DFT results

crystal, symmetry, system, method, remark, result
Al1 As1 In1 Sb1, R3m, -, WC, -, formation energy -0.20 eV per atom
B2 Na4 O5, C2/c, "(100) plane strained biaxially by +2%, remaining dimensions unchanged", PBE, without LO-TO splitting, highest zone-center phonon 1314 cm⁻¹